First-principles data

the second transition state in the aqueous cleavage of the Sc-N bond of Sc(OH)2(H2O)-NHSc(OH)2(H2O) (a cluster model of ScN) by H2O2 (keeping its O-O bond) (3 further explicit waters, etchant at 1 mol/L, a path on which the metal first binds the new group; at this point: Sc-N breaks and H transfer) was studied in B3LYP-D4/C-PCM, where its Sc–N distance to the leaving group equals 2.855 angstrom and its unsigned wavenumber of the imaginary mode equals 188 1/cm. gaseous Sc(NHMe)3⁻ (doublet, anion of: tris(methylamido)scandium) was studied in ωB97X-D3(BJ) (remark: the ion is at best metastable), where its distance from central Sc to ligand N equals 2.040 angstrom, its minimum N-Sc-N angle equals 108 ° and its ∠(N–Sc–N)_max equals 112 °. Within B3LYP-D4/C-PCM, the first transition state in the aqueous cleavage of the Sc-N bond of ScCl2(H2O)-NHSc(OH)2(H2O) (a cluster model of ScN) by H3PO4 (3 further explicit waters, etchant at 1 mol/L, a path on which the metal first binds the new group; at this point: Sc-O forms) is found to have a Sc–N distance to the leaving group of 2.157 angstrom, an unsigned wavenumber of the imaginary mode of 68 1/cm, an internuclear distance of the nascent Sc–O bond of 3.357 angstrom and an angle between the incoming and leaving groups at the reaction center of 72 °. Within B3LYP-D4/C-PCM, the TS for cleavage of the Sc-N bond of the ScN cluster model ScCl2(H2O)-NHSc(OH)2(H2O) by acid hydrolysis with aqueous H3O⁺ (3 further explicit waters, etchant at 1 mol/L, hydrolysis; at this point: Sc-N breaks and 2 H transfers) is found to have a Sc–N distance to the leaving group of 2.995 angstrom and an unsigned wavenumber of the imaginary mode of 151 1/cm. gaseous Sc(NH2)(OEt)2⁻ (doublet, anion of: amidodiethoxoscandium) was studied in ωB97X-D3(BJ), where its R_Sc–N equals 2.048 angstrom, its distance from central Sc to ligand O equals 1.920 angstrom, its angle between the Sc–N and Sc–O bonds equals 112 ° and its O–Sc–O interatomic angle equals 117 °. the reaction intermediate for cleavage of the Sc–N bond in Sc(OH)2(H2O)-NHSc(OH)2(H2O) (ScN cluster model) by H3PO4 in aqueous solution (3 further explicit waters, etchant at 1 mol/L, a path on which the metal first binds the new group; at this point: with the bond whole and a new group other than water on the metal) was studied in B3LYP-D4/C-PCM, where its Sc–N distance to the leaving group equals 2.185 angstrom.